DFT results

rhombohedral HfNbCN (space group R3m, #160), W atom occupying a Nb lattice site, substituted fraction x = 1/7 | rev-vdW-DF2 (remark: doubtful: it includes the strain energy of another functional's geometry) | substitutional energy: 1.75 eV
trigonal NbMoS2Se2 (space group P3m1, #156), As atom occupying a S lattice site (next to 3 Mo), doped at 1 in 8, biaxially strained by -0.8% in the (0001) plane | PBE+D3(BJ) | substitutional energy: 1.86 eV
trigonal HfNbS4 (space group P-3m1, #164), Sb atom occupying a Nb lattice site, substituted fraction x = 1/4 | PET-OMat-S (machine-learned potential) (remark: doubtful: it includes the strain energy of another functional's geometry) | substitutional energy: 2.31 eV
trigonal WMoTe4 (space group P-3m1, #164), Sb atom occupying a Te lattice site (site 3 of 4), substituted fraction x = 1/24 | PBE (remark: doubtful: it includes the strain energy of another functional's geometry) | substitutional energy: 1.22 eV
Chevrel-phase Mo6SnS8, Cl atom occupying a S lattice site (3-fold site), substituted fraction x = 1/16 | PBEsol (remark: doubtful: it includes the strain energy of another functional's geometry) | substitutional energy: -0.21 eV
trigonal W4S7Se (space group P3m1, #156), As atom occupying a S lattice site (site 7 of 7), substituted fraction x = 1/21 | rev-vdW-DF2 | substitutional energy: 2.14 eV
KNaMg2F6 (space group P4/mmm), Cs substituting for K, 1 in 4 | r2SCAN | substitutional energy: 0.76 eV
Y2C2IBr, Te atom occupying a Br lattice site in a sheet, substituted fraction x = 1/4 | MACE-MPA-0 (machine-learned potential) | substitutional energy: 1.62 eV
trigonal TiSiC2 (space group P3m1, #156), vanadium atom occupying a Ti lattice site, substituted fraction x = 1/9 | rSCAN (remark: doubtful: it includes the strain energy of another functional's geometry) | substitutional energy: 1.05 eV
triclinic Hf3TiN4 (space group P-1, #2), Zr atom occupying a Hf lattice site (site 2 of 2), +1.5% biaxial strain in the (010) plane (cubic {110}), 1 in 12 substituted | MACE-MPA-0 (machine-learned potential) | substitutional energy: 0.18 eV
monoclinic W4SSe7 (space group Pm, #6), I atom occupying a Se lattice site (site 2 of 7), substituted fraction x = 1/14 | PET-OMat-S (machine-learned potential) (remark: doubtful: it includes the strain energy of another functional's geometry) | substitutional energy: 1.58 eV
CdHg2Te3 (space group P3m1), I substituting for Te (next to 4 Hg), 1 in 12 | r2SCAN | substitutional energy: 0.18 eV
trigonal Al3BiAsSb (space group P3m1, #156), Pb atom occupying an Al lattice site (next to 1 As and 3 Sb), substituted fraction x = 1/12 | TPSS (remark: doubtful: it includes the strain energy of another functional's geometry) | substitutional energy: 1.45 eV
Ga2AlP2As (space group P3m1), Ge substituting for P (next to 3 Al and 1 Ga), 1 in 8 | SCAN (remark: doubtful: it includes the strain energy of another functional's geometry) | substitutional energy: 2.27 eV
trigonal ZnAl2 (space group P-3m1, #164), Ni atom occupying a Zn lattice site, -3% biaxial strain in the (0001) plane (cubic {111}), 1 in 9 substituted | PBE | substitutional energy: -0.79 eV
orthorhombic ScCuSTe (space group Pmm2, #25), Pb atom occupying a Sc lattice site, substituted fraction x = 1/8 | r2SCAN | substitutional energy: 4.21 eV
rhombohedral Y2ScGaN4 (space group R3m, #160), Cd atom occupying a Ga lattice site, substituted fraction x = 1/4 | PBEsol | substitutional energy: 2.15 eV
hexagonal YRu3AlSi (space group P-6m2, #187), Lu atom occupying an Y lattice site, substituted fraction x = 1/6 | r2SCAN (remark: doubtful: it includes the strain energy of another functional's geometry) | substitutional energy: 0.22 eV
2H-gallium(II) sulfide, Cd atom occupying a Ga lattice site, doped at 1 in 16, biaxially strained by -2.25% in the (0001) plane | SevenNet-0+D3(BJ) (machine-learned potential) | substitutional energy: 1.19 eV
Ti3Al (space group P63/mmc), In substituting for Al, 1 in 6 | PBEsol | substitutional energy: 0.52 eV
hexagonal WMoSe4 (space group P-6m2, #187), Cl atom occupying a Se lattice site (next to 3 Mo), doped at 1 in 16, biaxially strained by -1.6% in the (0001) plane | SevenNet-0+D3(BJ) (machine-learned potential) | substitutional energy: -0.28 eV
TiTaAl6 (space group Cmmm), V substituting for Ta, 1 in 4 | PET-OMAD-S (machine-learned potential) | substitutional energy: 0.27 eV
C15 CaAl2 (space group Fd-3m), Cd substituting for Al, 1 in 32 | r2SCAN (remark: doubtful) | substitutional energy: 0.36 eV
trigonal lithium iodate (LiIO3) (space group P3, #143), Si atom occupying an I lattice site, substituted fraction x = 1/6 | r2SCAN | substitutional energy: -3.83 eV
orthorhombic Ga5Al2Sb7 (space group Imm2, #44), Si atom occupying a Ga lattice site (site 1 of 3), substituted fraction x = 1/10 | PET-OMAD-S (machine-learned potential) | substitutional energy: 0.77 eV
CdMgS2 (space group P3m1), In substituting for Cd, 1 in 9 | SevenNet-l3i5 (machine-learned potential) | substitutional energy: 0.25 eV
hexagonal TaMoSe4 (space group P-6m2, #187), Nb atom occupying a Ta lattice site, substituted fraction x = 1/4 | rev-vdW-DF2 | substitutional energy: -0.20 eV
tetragonal carbon (C) (space group I4_1/amd, #141), substitutional O, doped at 1 in 32, biaxially strained by -1% in the (001) plane | PBEsol (remark: doubtful) | substitutional energy: 5.35 eV
Sb3TeSe2 (space group P-3m1), S substituting for Te, 1 in 8 | PBE+D3(BJ) | substitutional energy: -0.18 eV
B2PN (space group P-4m2), C substituting for P, 1 in 8 | r2SCAN (remark: doubtful) | substitutional energy: -0.23 eV
tetragonal InLiO (space group P4/mmm, #123), N atom occupying an O lattice site, substituted fraction x = 1/8 | r2SCAN | substitutional energy: 4.51 eV
rhombohedral GaAlO3 (space group R32, #155), Cl atom occupying an O lattice site (site 1 of 2), substituted fraction x = 1/24 | PBEsol | substitutional energy: 6.91 eV